Calculated properties

r²SCAN+rVV10 run on monoclinic C8H16BrCoN4O5 in P21/m finished: occupation n_2p per C atom = 2.8, DOS-weighted average of E − E_VBM over occupied C 2p states = -5.58 eV, occupation n_2p per O atom = 4.6, DOS-weighted average of E − E_VBM over occupied O 2p states = -5.02 eV, occupation n_4p per Br atom = 5.5, DOS-weighted average of E − E_VBM over occupied Br 4p states = -1.71 eV
r²SCAN run on tetragonal ZnAu4 in I4/m finished: occupation n_5d per Au atom = 9.8, Au 5d-band center vs. EF (occupied states) = -4.57 eV, occupation n_3d per Zn atom = 10, Zn 3d-band center vs. EF (occupied states) = -7.77 eV
r²SCAN+U run on trigonal OsCoCaO6 in P312 finished: occupation n_3d per Co atom = 7.1, DOS-weighted average of E − E_VBM over occupied Co 3d states = -2.98 eV, occupation n_5d per Os atom = 4.8, DOS-weighted average of E − E_VBM over occupied Os 5d states = -6.10 eV, occupation n_2p per O atom = 4.9, DOS-weighted average of E − E_VBM over occupied O 2p states = -3.99 eV
r²SCAN run on cubic CuBC4N4 in P-43m finished: occupation n_3d per Cu atom = 9.6, DOS-weighted average of E − E_VBM over occupied Cu 3d states = -0.57 eV, occupation n_2p per B atom = 2.3, DOS-weighted average of E − E_VBM over occupied B 2p states = -7.67 eV, occupation n_2p per C atom = 2.3, DOS-weighted average of E − E_VBM over occupied C 2p states = -4.76 eV
r²SCAN+U run on CaFeO2Cl in C2/m finished: occupation n_3d per Fe atom = 5.7, DOS-weighted average of E − E_VBM over occupied Fe 3d states = -5.43 eV, occupation n_2p per O atom = 5.2, DOS-weighted average of E − E_VBM over occupied O 2p states = -2.54 eV, occupation n_3p per Cl atom = 5.8, DOS-weighted average of E − E_VBM over occupied Cl 3p states = -2.34 eV
r²SCAN run on La2InN in Cmcm finished: occupation n_5p per In atom = 2.0, In 5p-band center vs. EF (occupied states) = -1.83 eV, occupation n_2p per N atom = 3.9, N 2p-band center vs. EF (occupied states) = -3.09 eV
r²SCAN+rVV10 run on PdAu2Te6 in P-31m finished: occupation n_5p per Te atom = 4.1, Te 5p-band center vs. EF (occupied states) = -3.50 eV
r²SCAN run on tetragonal Mo5W2V in I4/mmm finished: occupation n_3d per V atom = 3.8, V 3d-band center vs. EF (occupied states) = -1.92 eV, occupation n_5d per W atom = 4.8, W 5d-band center vs. EF (occupied states) = -2.98 eV, occupation n_4d per Mo atom = 5.2, Mo 4d-band center vs. EF (occupied states) = -2.83 eV
r²SCAN+rVV10 run on Li3Cr2PaTe6 in C2/m finished: occupation n_3d per Cr atom = 4.8, Cr 3d-band center vs. EF (occupied states) = -2.26 eV, occupation n_6d per Pa atom = 2.7, occupation n_5f per Pa atom = 1.9, Pa 5f-band center vs. EF (occupied states) = -1.23 eV, occupation n_5s per Te atom = 1.7
r²SCAN run on V6NiPd in Pm-3 finished: occupation n_3d per V atom = 4.0, V 3d-band center vs. EF (occupied states) = -1.74 eV, occupation n_3d per Ni atom = 8.7, Ni 3d-band center vs. EF (occupied states) = -2.58 eV, occupation n_4d per Pd atom = 9.1, Pd 4d-band center vs. EF (occupied states) = -4.72 eV
r²SCAN run on CaU2Si2O10(OH)2·5H2O in P21 finished: occupation n_6d per U atom = 1.7, DOS-weighted average of E − E_VBM over occupied U 6d states = -3.26 eV, occupation n_5f per U atom = 2.5, DOS-weighted average of E − E_VBM over occupied U 5f states = -1.79 eV, occupation n_1s per H atom = 0.3, DOS-weighted average of E − E_VBM over occupied H 1s states = -6.77 eV
r²SCAN run on tetragonal GaCrRu2 in P4/mmm finished: occupation n_4d per Ru atom = 7.4, Ru 4d-band center vs. EF (occupied states) = -2.63 eV, occupation n_3d per Cr atom = 4.9, Cr 3d-band center vs. EF (occupied states) = -2.34 eV, occupation n_4s per Ga atom = 1.0, Ga 4s-band center vs. EF (occupied states) = -7.51 eV